Relaxed structures from a DFT study of SiMe3(NMe2) adsorbed on 4H-SiC(000-1), with one H on each top C atom

They can include metastable forms and reference structures, such as a clean host or a free molecule. Learned potentials proposed many of the starting structures, and made any amorphous part.

A slab (C53H39NSi49), relaxed in r2SCAN+rVV10 with the first 36 atoms held:
142
Lattice="10.6518 0 0 -5.3259 9.2248 0 0 0 32" pbc="T T F"
H 0 0 5
H 5.326 0 5
H 2.663 1.537 5
H 7.989 1.537 5
H 0 3.075 5
H 5.326 3.075 5
H -2.663 4.612 5
H 2.663 4.612 5
H 0 6.15 5
H 5.326 6.15 5
H -2.663 7.687 5
H 2.663 7.687 5
Si 0 0 6.491
Si 5.326 0 6.491
Si 2.663 1.537 6.491
Si 7.989 1.537 6.491
Si 0 3.075 6.491
Si 5.326 3.075 6.491
Si -2.663 4.612 6.491
Si 2.663 4.612 6.491
Si 0 6.15 6.491
Si 5.326 6.15 6.491
Si -2.663 7.687 6.491
Si 2.663 7.687 6.491
C 3.551 0 7.114
C 8.877 0 7.114
C 0.888 1.537 7.114
C 6.213 1.537 7.114
C -1.775 3.075 7.114
C 3.551 3.075 7.114
C 0.888 4.612 7.114
C 6.213 4.612 7.114
C -1.775 6.15 7.114
C 3.551 6.15 7.114
C -4.438 7.687 7.114
C 0.888 7.687 7.114
Si 3.551 0 9.005
Si 8.877 0 9.005
Si 0.888 1.537 9.005
Si 6.214 1.537 9.005
Si -1.775 3.075 9.005
Si 3.551 3.075 9.005
Si 0.888 4.612 9.005
Si 6.214 4.612 9.005
Si -1.775 6.15 9.005
Si 3.551 6.15 9.005
Si -4.438 7.687 9.005
Si 0.888 7.687 9.005
C 0 0 9.639
C 5.326 0 9.64
C 2.663 1.537 9.64
C 7.989 1.537 9.639
C 0 3.075 9.639
C 5.326 3.075 9.639
C -2.663 4.613 9.639
C 2.663 4.612 9.639
C 0 6.15 9.639
C 5.326 6.15 9.64
C -2.663 7.687 9.64
C 2.663 7.687 9.639
Si 0.001 0 11.523
Si 5.326 0 11.523
Si 2.663 1.537 11.523
Si 7.989 1.537 11.522
Si 0 3.075 11.523
Si 5.326 3.075 11.522
Si -2.663 4.613 11.523
Si 2.663 4.612 11.522
Si 0 6.15 11.523
Si 5.327 6.15 11.523
Si -2.663 7.687 11.524
Si 2.663 7.688 11.522
C 7.101 3.074 12.149
C 1.776 0 12.154
C 7.101 0 12.153
C -0.887 1.538 12.153
C 4.438 1.538 12.155
C 1.776 3.075 12.153
C -0.887 4.613 12.153
C 4.438 4.612 12.152
C -3.551 6.15 12.156
C 1.776 6.15 12.152
C -0.888 7.687 12.153
C 4.438 7.688 12.152
Si 1.776 0 14.045
Si 7.101 0 14.044
Si -0.887 1.538 14.043
Si 4.439 1.538 14.046
Si 1.775 3.075 14.044
Si 7.103 3.077 14.039
Si -0.89 4.612 14.044
Si 4.438 4.613 14.042
Si -3.55 6.147 14.049
Si 1.776 6.15 14.043
Si -0.887 7.687 14.044
Si 4.438 7.688 14.042
C 0 0 14.641
C 5.326 0 14.641
C 2.663 1.538 14.642
C 7.989 1.538 14.635
C 0 3.076 14.64
C 5.327 3.077 14.639
C 2.663 4.613 14.641
C 7.989 4.61 14.639
C 0.001 6.15 14.639
C 5.324 6.151 14.639
C -2.663 7.687 14.643
C 2.663 7.688 14.641
H 2.662 1.537 15.744
H 7.99 1.548 15.734
H 0.001 3.083 15.742
H 5.33 3.087 15.74
H 2.664 4.614 15.742
H 7.987 4.565 15.739
H 0.008 6.151 15.74
H 5.313 6.151 15.74
H -2.661 7.691 15.745
H 2.664 7.689 15.743
H -5.324 9.22 15.742
H -0.004 9.218 15.742
H 6.325 1.589 17.259
H 9.659 1.633 17.296
H -1.533 5.637 17.476
H 6.747 5.614 17.483
H 5.858 4.24 18.143
H -0.613 4.273 18.114
N 7.95 4.052 18.194
C 6.441 1.545 18.344
C -1.509 4.876 18.266
C 6.747 4.858 18.277
C 9.519 1.585 18.378
H 6.52 0.491 18.627
H 9.461 0.529 18.658
H 5.526 1.931 18.797
H -0.238 1.995 18.852
Si 7.962 2.469 18.916
H -1.41 5.407 19.227
H 6.654 5.393 19.237
C 7.94 2.55 20.791
H 7.951 1.55 21.234
H 7.045 3.06 21.157
H 8.809 3.088 21.177

A slab (C53H39NSi49), relaxed in r2SCAN+rVV10 with the first 36 atoms held:
142
Lattice="10.6518 0 0 -5.3259 9.2248 0 0 0 32" pbc="T T F"
H 0 0 5
H 5.326 0 5
H 2.663 1.537 5
H 7.989 1.537 5
H 0 3.075 5
H 5.326 3.075 5
H -2.663 4.612 5
H 2.663 4.612 5
H 0 6.15 5
H 5.326 6.15 5
H -2.663 7.687 5
H 2.663 7.687 5
Si 0 0 6.491
Si 5.326 0 6.491
Si 2.663 1.537 6.491
Si 7.989 1.537 6.491
Si 0 3.075 6.491
Si 5.326 3.075 6.491
Si -2.663 4.612 6.491
Si 2.663 4.612 6.491
Si 0 6.15 6.491
Si 5.326 6.15 6.491
Si -2.663 7.687 6.491
Si 2.663 7.687 6.491
C 3.551 0 7.114
C 8.877 0 7.114
C 0.888 1.537 7.114
C 6.213 1.537 7.114
C -1.775 3.075 7.114
C 3.551 3.075 7.114
C 0.888 4.612 7.114
C 6.213 4.612 7.114
C -1.775 6.15 7.114
C 3.551 6.15 7.114
C -4.438 7.687 7.114
C 0.888 7.687 7.114
Si 3.551 0 9.005
Si 8.876 0 9.005
Si 0.888 1.538 9.005
Si 6.214 1.538 9.005
Si -1.775 3.075 9.005
Si 3.551 3.075 9.005
Si 0.888 4.612 9.005
Si 6.213 4.612 9.005
Si -1.775 6.15 9.005
Si 3.55 6.15 9.005
Si -4.438 7.687 9.005
Si 0.888 7.687 9.005
C 0 0 9.639
C 5.326 0 9.639
C 2.663 1.538 9.639
C 7.989 1.538 9.64
C 0 3.075 9.64
C 5.326 3.075 9.64
C -2.663 4.612 9.639
C 2.663 4.613 9.64
C 0 6.15 9.639
C 5.326 6.15 9.639
C -2.663 7.688 9.639
C 2.663 7.687 9.64
Si -0.001 0 11.522
Si 5.326 0 11.522
Si 2.663 1.538 11.522
Si 7.989 1.538 11.523
Si 0 3.075 11.523
Si 5.327 3.075 11.523
Si -2.663 4.612 11.523
Si 2.663 4.613 11.523
Si 0 6.15 11.523
Si 5.326 6.15 11.522
Si -2.663 7.688 11.521
Si 2.663 7.687 11.523
C 1.775 0.001 12.152
C 7.101 0 12.152
C -0.888 1.538 12.153
C 4.438 1.538 12.154
C 1.775 3.075 12.153
C 7.101 3.075 12.155
C -0.888 4.612 12.153
C 4.439 4.613 12.152
C -3.551 6.15 12.15
C 1.775 6.15 12.155
C -0.888 7.688 12.15
C 4.438 7.688 12.154
Si 1.775 0.001 14.042
Si 7.1 0 14.041
Si -0.888 1.538 14.044
Si 4.438 1.538 14.045
Si 1.775 3.075 14.044
Si 7.101 3.077 14.048
Si -0.889 4.615 14.045
Si 4.439 4.613 14.042
Si -3.551 6.15 14.04
Si 1.774 6.15 14.048
Si -0.888 7.687 14.04
Si 4.438 7.688 14.045
C 0 0.001 14.642
C 5.326 0 14.64
C 2.663 1.538 14.642
C 7.988 1.536 14.64
C 0 3.075 14.64
C 5.325 3.076 14.642
C -2.664 4.615 14.64
C 2.665 4.612 14.64
C -0.002 6.152 14.64
C 5.326 6.15 14.64
C -2.663 7.688 14.632
C 2.663 7.688 14.642
H 0 0.002 15.743
H 2.661 1.538 15.743
H 7.984 1.522 15.74
H 0.003 3.068 15.74
H 5.324 3.078 15.744
H -2.654 4.643 15.74
H 2.678 4.61 15.741
H 5.326 6.146 15.741
H -0.031 6.157 15.74
H -2.66 7.683 15.731
H 2.662 7.691 15.744
H 0.003 9.223 15.741
H 8.761 3.051 17.222
H 0.955 4.686 17.228
H -3.521 6.757 17.527
H -1.434 7.959 17.531
H 7.055 5.108 18.146
N -1.685 5.979 18.19
H 0.029 7.197 18.156
C 8.882 3.054 18.307
C 0.888 4.587 18.313
C -3.129 6.082 18.298
C -1.05 7.28 18.302
H -1.188 2.169 18.578
H 1.363 3.641 18.589
H 7.893 2.941 18.758
H 1.479 5.388 18.763
Si -0.89 4.597 18.888
H -3.461 6.475 19.274
H -1.227 7.763 19.278
C -0.92 4.641 20.764
H -1.945 4.65 21.144
H -0.416 5.532 21.149
H -0.419 3.77 21.192
